DFT results

r2SCAN run on Ti2IrPt5 (Pbam), 193Ir Mössbauer spectrum finished: Ir quadrupole splitting = -0.84 mm/s, principal component of the electric field gradient at the iridium site = -5.45 ×10²¹ V/m², electric field gradient asymmetry η at the iridium nucleus = 0.18
r2SCAN run on LiMgAuS2 (Pccm), 197Au Mössbauer spectrum finished: Au quadrupole splitting = -6.55 mm/s, principal component of the electric field gradient at the gold site = -60.7 ×10²¹ V/m², electric field gradient asymmetry η at the gold nucleus = 0.33
r2SCAN run on Nb2RuIr (P4/mmm), 193Ir Mössbauer spectrum finished: Ir quadrupole splitting = 1.58 mm/s, principal component of the electric field gradient at the iridium site = 10.3 ×10²¹ V/m², electric field gradient asymmetry η at the iridium nucleus = 0.00
r2SCAN+rVV10 run on C2H8AuBrN4S2 (C2/c), 197Au Mössbauer spectrum finished: Au quadrupole splitting = -6.23 mm/s, principal component of the electric field gradient at the gold site = -56.1 ×10²¹ V/m², electric field gradient asymmetry η at the gold nucleus = 0.54
r2SCAN run on Ba2Rh3IrSn4 (P-4m2), 193Ir Mössbauer spectrum finished: Ir quadrupole splitting = 0.97 mm/s, principal component of the electric field gradient at the iridium site = 6.30 ×10²¹ V/m², electric field gradient asymmetry η at the iridium nucleus = 0.00
r2SCAN run on Sr3LaAu4 (Im-3m), 197Au Mössbauer spectrum finished: Au quadrupole splitting = -0.30 mm/s, principal component of the electric field gradient at the gold site = -2.82 ×10²¹ V/m², electric field gradient asymmetry η at the gold nucleus = 0.00
r2SCAN run on Mn2RhAu (Pmmm), 197Au Mössbauer spectrum finished: Au quadrupole splitting = -1.82 mm/s, principal component of the electric field gradient at the gold site = -16.4 ×10²¹ V/m², electric field gradient asymmetry η at the gold nucleus = 0.56
r2SCAN run on Pt5AuZn4 (P4/mmm), 197Au Mössbauer spectrum finished: Au quadrupole splitting = -0.21 mm/s, principal component of the electric field gradient at the gold site = -2.02 ×10²¹ V/m², electric field gradient asymmetry η at the gold nucleus = 0.00
r2SCAN run on Ba6AuZn5 (Cmmm), 197Au Mössbauer spectrum finished: Au quadrupole splitting = -0.57 mm/s, principal component of the electric field gradient at the gold site = -5.38 ×10²¹ V/m², electric field gradient asymmetry η at the gold nucleus = 0.18
r2SCAN run on IrAgZn6 (Pmm2), 193Ir Mössbauer spectrum finished: Ir quadrupole splitting = 1.20 mm/s, principal component of the electric field gradient at the iridium site = 7.16 ×10²¹ V/m², electric field gradient asymmetry η at the iridium nucleus = 0.73
r2SCAN run on SrIr4B4 (P4_2/n), 193Ir Mössbauer spectrum finished: Ir quadrupole splitting = -1.90 mm/s, principal component of the electric field gradient at the iridium site = -11.1 ×10²¹ V/m², electric field gradient asymmetry η at the iridium nucleus = 0.84
r2SCAN run on Rb3K2IrO6 (C2/m), 193Ir Mössbauer spectrum finished: Ir quadrupole splitting = -1.59 mm/s, principal component of the electric field gradient at the iridium site = -10.3 ×10²¹ V/m², electric field gradient asymmetry η at the iridium nucleus = 0.13
r2SCAN run on Cu2AuSi (Pnma), 197Au Mössbauer spectrum finished: Au quadrupole splitting = -1.72 mm/s, principal component of the electric field gradient at the gold site = -15.3 ×10²¹ V/m², electric field gradient asymmetry η at the gold nucleus = 0.60
r2SCAN run on Mg8IrAu2 (C2/m), 197Au Mössbauer spectrum finished: Au quadrupole splitting = 1.42 mm/s, principal component of the electric field gradient at the gold site = 12.7 ×10²¹ V/m², electric field gradient asymmetry η at the gold nucleus = 0.55
r2SCAN run on Sr4Ir2In3 (C2/m), 193Ir Mössbauer spectrum finished: Ir quadrupole splitting = 2.91 mm/s, principal component of the electric field gradient at the iridium site = 17.4 ×10²¹ V/m², electric field gradient asymmetry η at the iridium nucleus = 0.72
r2SCAN run on Ti2PdAuAl2 (P-6m2), 197Au Mössbauer spectrum finished: Au quadrupole splitting = 2.17 mm/s, principal component of the electric field gradient at the gold site = 20.4 ×10²¹ V/m², electric field gradient asymmetry η at the gold nucleus = 0.00